Simulation summary

Formula & Symmetry & Case & measured & Functional & Remark & Result \\
\hline
In4HgTe3 & P2/c, No. 13 & - & - & r²SCAN+D3(BJ)-ATM & - & density of states N(E) averaged over approximately E_F ± 0.4 eV 0.329 states/eV per atom \\
Y6CoCu5 & C2/m, No. 12 & - & - & r2SCAN meta-GGA & - & density of states N(E) averaged over approximately E_F ± 0.4 eV 0.659 states/eV per atom \\
Sc2BiSbTe6 & - & Br substituting for Te (site 1 of 6) in a sheet, 1 in 12 & - & r2SCAN meta-GGA & doubtful & work function 4.53 eV \\
Ti2NbMo5 & I4/mmm, No. 139 & neutral V_{Mo} center (next to 2 Mo, 2 Nb and 4 Ti), calculated in a cell of 32 atoms & - & r²SCAN+D3(BJ)-ATM & - & density of states N(E) averaged over approximately E_F ± 0.4 eV 0.988 states/eV per atom \\
Ta3Ag2 & Fmmm, No. 69 & - & - & DFT (PBEsol) & doubtful: it relaxed to a cell whose proportions differ from the given one's by over 8% & density of states N(E) averaged over approximately E_F ± 0.4 eV 0.588 states/eV per atom; Hill shear modulus 72.55 GPa; Young's modulus E in the Hill approximation 192.0 GPa; elastic tensor component C11 245.7 GPa; elastic tensor component C12 170.2 GPa; elastic tensor component C13 137.1 GPa \\
BaCuBi & I41md, No. 109 & (110) facet, 5.0 Å thick film & - & r2SCAN meta-GGA & - & EA 3.10 eV \\
InGaS3 & P61, No. 169 & - & - & r2SCAN meta-GGA & - & E_f -0.82 eV/atom \\
La4Ge3 & I-43d, No. 220 & neutral La_{i} center, calculated in a cell of 28 atoms & - & DFT-LDA & doubtful & density of states N(E) averaged over approximately E_F ± 0.4 eV 0.625 states/eV per atom \\
Sr2GdO4 & Pbam, No. 55 & (100) facet, 9.2 Å thick film & - & HSE06 hybrid DFT & doubtful: the cells may be in different spin or electronic states, so their differences needn't come from the stated change & ionization potential (IP) 5.34 eV \\
ScRhPtSn & I-4m2, No. 119 & - & - & r2SCAN meta-GGA & - & V/N 16.9 Å^3/atom \\
Nb2VS6 & P-31m, No. 162 & - & - & MACE-MPA-0 (machine-learned potential) & doubtful: it includes the strain energy of another functional's geometry & excess enthalpy over a mechanical mixture of P-3m1 VS2 and P-3m1 NbS2 3.878 meV atom⁻¹ \\
IrNi2CuAl4 & Pmm2, No. 25 & - & - & r2SCAN meta-GGA & - & density of states N(E) averaged over approximately E_F ± 0.4 eV 0.320 states/eV per atom \\
Cs2Au2SnS4 & Fddd & - & - & r²SCAN+D3(BJ)-ATM & - & computed width of the largest electronic gap close to E_F 2.384 eV; computed highest occupied to lowest unoccupied eigenvalue gap 2.384 eV \\
Ta4Nb4CN3 & P3m1, No. 156 & - & - & r²SCAN+SOC & - & density of states N(E) averaged over approximately E_F ± 0.4 eV 0.401 states/eV per atom \\
Co4B6O13 & I-43m & Cu substituting for Co, 1 in 8 & - & HSE06 hybrid DFT & not the ground state; doubtful: it includes the strain energy of another functional's geometry & energy of substitution 2.57 eV \\
HfZrMoZn & P4mm, No. 99 & - & - & DFT (PBEsol) & - & density of states N(E) averaged over approximately E_F ± 0.2 eV 0.861 states/eV per atom; average electron speed at the Fermi level 3.773 10⁵ m/s; Hill shear modulus 44.98 GPa; Young's modulus E in the Hill approximation 121.2 GPa; elastic tensor component C11 210.9 GPa; elastic tensor component C12 118.5 GPa \\
Ca2H3F & Pmc21, No. 26 & - & - & r2SCAN meta-GGA & doubtful & direction-averaged hole mass m_h (harmonic mean) 2.388 m_0 \\
CuAl7 & Fm-3m, No. 225 & neutral V_{Al} center (next to 10 Al and 2 Cu), Al-rich case, periodic cell with 64 atoms & - & HSE06 hybrid DFT & doubtful: it includes the strain energy of another functional's geometry & energy of formation 0.77 eV \\
Hf11WO3 & P-1, No. 2 & middle dopant pair & - & DFT (PBEsol) & - & shortest W–W distance 4.338 Å \\
BaSrPt8B2 & P6/mmm & neutral Pt-on-B antisite, 36-atom cell, from the pure elements & - & SevenNet-0 (machine-learned potential) & - & energy of formation 2.94 eV \\
La2Pd4AgSi3 & P-4m2 & Cu substituting for Pd (site 2 of 3), 1 in 16 & - & r2SCAN meta-GGA & - & lattice parameter a 4.333 Å; unit-cell edge length c 10.09 Å; average bond length at the dopant site (4 nearest neighbors) 2.439 Å; relative change in mean atomic volume -0.382 % \\
SrRuTeO6 & P312 & neutral Te interstitial, 27-atom cell, from the pure elements & - & r2SCAN meta-GGA & - & energy of formation 4.10 eV \\
CsCrTe2 & R-3m, No. 166 & (11-20) facet, 4.1 Å thick film & - & r2SCAN meta-GGA & - & maximum local spin moment 3.413 μ_B \\
IrIn8O8 & I4/mmm, No. 139 & neutral C_{i} center, 34-atom host supercell, chemical potentials taken from the elemental phases & - & r2SCAN meta-GGA & - & energy of formation 1.24 eV \\
La2Sc2Bi2P & I4/mmm & (100) surface, 12.1 Å film & - & DFT (PBEsol) & - & surface energy per unit area 0.83 J m-2 \\
BaPtAl2 & Cmcm, No. 63 & (001) facet, 7.3 Å thick film & - & HSE06 hybrid DFT & doubtful & density of states N(E) averaged over approximately E_F ± 0.2 eV 0.581 states/eV per atom \\
rock salt indium nitride & - & - & bulk modulus 163 GPa (rock-salt, high-pressure phase, zero-pressure value, energy-dispersive XRD) & DFT (PBEsol) & - & K_0 179 GPa \\
Hf4CuP & P4/mcc & Ni substituting for Cu, 1 in 4 & - & r2SCAN meta-GGA & - & lattice parameter a 6.412 Å; unit-cell edge length c 5.252 Å; average bond length at the dopant site (10 nearest neighbors) 2.718 Å; relative change in mean atomic volume -0.366 % \\
RhNi2Al3 & P4/mmm, No. 123 & (110) facet, 12.3 Å thick film & - & r2SCAN meta-GGA & - & surface energy per unit area 1.83 J m-2 \\
Sr3TaN3 & Cmcm, No. 63 & - & - & SG4 & doubtful & direction-averaged hole mass m_h (harmonic mean) 1.289 m_0 \\
V2RhPt3 & Pmm2, No. 25 & - & - & r²SCAN+SOC & - & density of states N(E) averaged over approximately E_F ± 0.2 eV 0.770 states/eV per atom \\
VMn2Ga & Fm-3m, No. 225 & (110) facet, 4.1 Å thick film & - & DFT (PBEsol) & doubtful & density of states N(E) averaged over approximately E_F ± 0.2 eV 0.816 states/eV per atom; spin polarisation in the vicinity of the Fermi level -34.79 %; maximum local spin moment 2.264 μ_B \\